Calculations on ordered Hf0.25Zr0.25Ti0.5O2 (P2, no. 3) with GGA-PBEsol yield a mean bond length at the Ti site for 6-fold coordination of 1.969 angstrom.